Task: estimate the PBEsol + a wind-force scattering model result for a single Si self-diffusion hop by the vacancy mechanism in NiSi (Pnma, #62) (migration path of 2.64 Å, initial-to-final site vector (-0.36, -0.5, -0.17) in crystal coordinates) (remark: the same calculation in r2SCAN missed its lab check; its sign is often wrong in transition metals).
Answer: electron-wind coefficient K = Z*_wind ρ for current along the jump (negative for a push along the electron flow) -66 μΩ cm

Q: What does optB88-vdW//r²SCAN+rVV10 give for an inhibitor layer of ethanol (bound by EtOH + OH* → C2H5O* + H2O) on amorphous Ta2O5 with 4.7 OH per nm² (1.27 nm² cell) (remark: r2SCAN+rVV10 missed its lab check on layers' densities and losses; one patch of a glass that a learned potential made; the slab has a lower form)?
A: The reaction energy per additional molecule on increasing the coverage from 0 to 0.8 nm⁻² is -0.37 eV, the reaction energy per additional molecule on increasing the coverage from 0.8 to 1.6 nm⁻² is -0.43 eV, the reaction energy per additional molecule on increasing the coverage from 1.6 to 2.4 nm⁻² is -0.43 eV, the reaction energy per additional molecule on increasing the coverage from 2.4 to 3.1 nm⁻² is -0.34 eV, the reaction energy per additional molecule on increasing the coverage from 3.1 to 3.9 nm⁻² is -0.40 eV and the reaction energy per additional molecule on increasing the coverage from 3.9 to 4.7 nm⁻² is 0.09 eV.

Task: estimate the PBE0-D3(BJ) on r²SCAN+rVV10 geometries result for the reaction Si-N + HF → Si-F + H-N of one molecule with one Si-N bond in amorphous SiBCN with 8% H (modelled as Si28B24N54C8H10) (at one 1.67 Å bond picked as typical, with the attacked Si bonded to 3 N and 1 C, and the leaving N to 3 Si at angles of 124° and 140° to the bond) (remark: the glass is a bond-switching model; this glass's gap and easiest reactions may be those of defects; the molecule falls apart with no barrier; the attacked bond doesn't fully break).
Answer: computed Γ-point band gap of the product supercell 3.85 eV

Q: What does r²SCAN+rVV10//rev-vdW-DF2 give for the reaction CH3CO* → CH3C* + O* on Al/Rh-terminated RhAl(110) (remark: not checked against measurements)?
A: The reaction energy at infinite separation of the adsorbed species is 0.04 eV.

Experiment gives Si (Fd-3m) a defect level above the valence band of 0.41 eV (for O, acceptor).
Task: estimate the HSE06 result for the point defect O_Si in diamond cubic Si (most stable geometry for each charge state).
Answer: (0/-1) charge transition level above the VBM 0.90 eV, pressure coefficient of the energy separation from the VBM up to the (0/-1) level 26 meV/GPa and pressure dependence of the (0/-1) level depth below E_C, d(E_C − E_T)/dP -43 meV/GPa

Task: estimate the rev-vdW-DF2 result for the cyclo[C(CH2CH3)CH2CH2CH2CH] surface species on iridium (111).
Answer: change in zero-point energy upon adsorption -0.06 eV, adsorbate net charge from Bader charge analysis -0.06 e, ΔΦ_ads at an area of 1.03 nm² per adsorbate -1.05 eV and highest harmonic vibrational frequency of the adsorbate 3012 1/cm

Task: estimate the r²SCAN+rVV10 result for SiMe3(NMe2) adsorbed on θ-TaN(0001), with a full layer of NH in the places of the next N (molecular adsorption, coverage 1.12 nm⁻²) (remark: not checked against measurements; an idealized termination).
Answer: adsorption energy, defined as E(adsorbate/surface) − E(surface) − E(free adsorbate) -0.67 eV

Q: What does HSE06 give for the point defect Al_Si in alpha-quartz SiO2 (charge +1, spin 1, about C2 symmetry, nucleus: Si with 4 O at 1.59 to 1.69 Å, 1.69 Å from the atom with the most spin, mean of 2 alike) (remark: HSE06, which gave the structure, may spread the hole too far; the isotropic part lacks core polarization)?
A: The eigenvalue of A(²⁹Si) closest to zero is 13.5 MHz, the intermediate-magnitude principal value of the ²⁹Si hyperfine tensor is 14.2 MHz and the silicon-29 hyperfine interaction along the principal axis of strongest coupling is 14.9 MHz.

Q: What does harmonic transition-state theory on r²SCAN+rVV10//rev-vdW-DF2 give for the reaction Al(acac)I2* → Al(acac)I* + I* on Al-terminated θ-CuAl2(001) (acac: acetylacetonate) (remark: the same calculation in rev-vdW-DF2 missed its lab check on barriers)?
A: The log10 of the reaction probability per gas-surface collision at 300 °C is 0.0.

Task: estimate the LDA result for a parallel bilayer of InSe in AbbA AbbA stacking (under a vertical pressure of 4 GPa, sites lettered from the bottom, anions in capitals) (remark: not checked against measurements).
Answer: energy (enthalpy) relative to AbbA BccB stacking 345.87 meV per unit cell and interlayer separation measured between the facing planes of atoms 3.249 Å

Task: estimate the r²SCAN+rVV10 result for the reaction O-H* + Hf(NMe2)4 → O-Hf(NMe2)3* + HNMe2 (Hf(NMe2)4 = tetrakis(dimethylamido)hafnium) on disordered RuO2 adlayer on Ru(0001) with surface OH coverage of 3.8 per nm² (model of native RuOx on Ru) (surface cell area 1.57 nm²) (remark: one patch of a glass that a learned potential made).
Answer: length of the new Hf-O bond in the product 2.11 Å

Q: What does r²SCAN ΔSCF on HSE06 geometries give for the mean line of the regular O atoms inside the amorphous SiO2 in a stack of amorphous Hf0.5Zr0.5O2 on amorphous SiO2 (remark: one small model of the interface; includes this model's interface dipole)?
A: The O 1s core-level shift with respect to the mean binding energy in the a-Hf0.5Zr0.5O2 interior is 1.94 eV.

Task: estimate the r2SCAN result for Cl substituting for Al at the Σ9 (221)[1-10] symmetric tilt grain boundary in CsCl-type RuAl (substituting on the most compressed Al site, one solute atom per 0.80 nm²) (remark: not checked against measurements).
Answer: segregation energy E_seg (zero: solute substituting in bulk RuAl, negative: bound) -1.08 eV

Q: What does ωB97X-D3(BJ) give for gaseous Se(OH) (name: hydroxoselenium)?
A: The zero-point energy E_ZP is 0.353 eV.

Task: estimate the RPBE//rev-vdW-DF2 result for the reaction SiH3N(CH3)2* → N(CH3)2* + SiH3* on Si/Ti-terminated C54-TiSi2(131) (axes a < b < c) (remark: not checked against measurements).
Answer: reaction energy at infinite separation of the adsorbed species -0.73 eV

Q: What does scalar-relativistic Hartree-Fock give for the xenon–hafnium neutral-atom pair in isolation (spin treatment: unrestricted, state: lowest found) (remark: unlike r2SCAN's)?
A: The N↑ − N↓ at 0.45 Å separation is 2, the N↑ − N↓ at 1.3 Å separation is 4, the N↑ − N↓ at 1.5 Å separation is 4 and the N↑ − N↓ at 1.6 Å separation is 4.